At the r2SCAN+rVV10 level, LaLuNb2O8 [Cm, #8] ((001) biaxial strain, ε = +2%) shows an E_strained − E_unstrained of 8.230 meV per atom and a ⟨σ∥⟩ (tension positive) of 4.916 GPa.
According to LDA, HfTiNiSi3 [Amm2, #38] has a calculated VBM–CBM gap of 0.0 eV.